Computed values

beta-N₄Si₃, C–Si defect pair (C_N–Si_N), charge +1, spin 1/2, on the N site with 3 Si at a mean 1.73 Å and the N site with 3 Si at a mean 1.73 Å, about C1 symmetry, nucleus: Si with 3 N at 1.69 to 1.70 Å and 1 Si at 2.32 Å, 2.32 Å from the atom with the most spin; PBEsol on HSE06 geometries (remark: this charge is never the stable one); net spin on the atom (in its Voronoi cell): 0.156 electrons
m-HfO₂, Si–Zr defect pair (Si_Hf–Zr_Hf), charge +1, spin 1/2, about C1 symmetry, nucleus: Hf with 7 O at 2.02 to 2.39 Å, 2.07 Å from the atom with the most spin; HSE06; net spin on the atom (in its Voronoi cell): -0.015 electrons; net s spin on the atom (in its PAW sphere): -0.001 electrons; net p spin on the atom (in its PAW sphere): -0.001 electrons; net d spin on the atom (in its PAW sphere): -0.014 electrons
ordered Hf₀.₅Zr₀.₅O₂ in No. 7, Co-for-Hf substitution (Co_Hf), polar orthorhombic phase, Hf and Zr in alternate (001) planes, charge +1, spin 1, about C1 symmetry, nucleus: Hf with 7 O at 2.01 to 2.55 Å, 4.09 Å from the atom with the most spin; r2SCAN on HSE06 geometries (remark: a lower, rearranged state exists; the ground state is unsure); net spin on the atom (in its Voronoi cell): -0.007 electrons
4H-CSi in No. 186, Ti–C defect pair (Ti_Si–Cᵢ), 4H polytype, charge -1, spin 1/2, on the quasi-cubic site of Si, about Cs symmetry, nucleus: Si with 4 C at 1.84 to 1.91 Å, 4.39 Å from the atom with the most spin, mean of 2 alike; PBEsol on HSE06 geometries; net spin on the atom (in its Voronoi cell): 0.008 electrons
cubic diamond (C), substitutional Pd (Pd_C), charge -2, spin 1, about C3v symmetry, nucleus: C with 4 C at 1.52 to 1.55 Å, 3.93 Å from the atom with the most spin, mean of 6 alike; r2SCAN on HSE06 geometries; net spin on the atom (in its Voronoi cell): 0.029 electrons
Si, Au–Fe defect pair (Au_Si–Feᵢ), charge -1, spin 2, about Cs symmetry, nucleus: Au with 4 Si at 2.32 to 2.44 Å and 1 Fe at 2.53 Å, part of the defect, 2.53 Å from the atom with the most spin; r2SCAN on HSE06 geometries (remark: the ground state is unsure); net spin on the atom (in its Voronoi cell): 0.142 electrons
Ge, substitutional Hg (Hg_Ge), at the measured lattice, charge -1, spin 1/2, about Cs symmetry, nucleus: Ge with 4 Ge at 2.44 to 2.45 Å, 3.94 Å from the atom with the most spin; r2SCAN on HSE06 geometries (remark: probably depends on the cell's size; sensitive to the k-mesh); net spin on the atom (in its Voronoi cell): 0.023 electrons
monoclinic O₂Zr in No. 14, Ca–Ta defect pair (Ca_Zr–Ta_Zr), charge 0, spin 1/2, about C1 symmetry, nucleus: Ta with 7 O at 1.85 to 2.27 Å, part of the defect, 4.4 Å from the atom with the most spin; PBEsol on HSE06 geometries (remark: this charge is never the stable one); net spin on the atom (in its Voronoi cell): -0.001 electrons
rutile O₂Sn, Ga–In defect pair (Ga_Sn–In_Sn), charge -1, spin 1/2, about Cs symmetry, nucleus: Sn with 6 O at 2.05 to 2.09 Å, 3.61 Å from the atom with the most spin; r2SCAN on HSE06 geometries; net spin on the atom (in its Voronoi cell): -0.001 electrons
InP, In-on-P antisite defect (In_P), charge -1, spin 1/2, about Cs symmetry, nucleus: In with 4 P at 2.55 to 2.56 Å, 6.51 Å from the atom with the most spin, mean of 2 alike; r2SCAN on HSE06 geometries; net spin on the atom (in its Voronoi cell): 0.013 electrons
cubic O₃Y₂ in No. 206, F–Zr defect pair (F_O–Zr_Y), charge -1, spin 1/2, on the Y site with 6 O at a mean 2.28 Å, about C1 symmetry, nucleus: Zr with 5 O at 2.07 to 2.44 Å, part of the defect, 3.94 Å from the atom with the most spin; r2SCAN on HSE06 geometries; net spin on the atom (in its Voronoi cell): 0.005 electrons
hexagonal La2O3 in P-3m1, F on O's site next to Hf on La's site, charge -1, spin 1/2, on the O site with 6 La at a mean 2.73 Å, about C1 symmetry, nucleus: La with 6 O at 2.35 to 2.91 Å and 1 F at 2.76 Å, with the most spin; HSE06 (remark: the cell is far too small for this state); net spin on the atom (in its Voronoi cell): 0.124 electrons; net s spin on the atom (in its PAW sphere): 0.001 electrons; net p spin on the atom (in its PAW sphere): 0.005 electrons; net d spin on the atom (in its PAW sphere): 0.046 electrons; net f spin on the atom (in its PAW sphere): 0.012 electrons